First-principles data

At the HSE06+D3(BJ) level, monoclinic Sb2SSeTe in P21/m, No. 11 (+1% biaxial strain in the (010) plane) shows a volume per atom of 27.2 Å³/atom.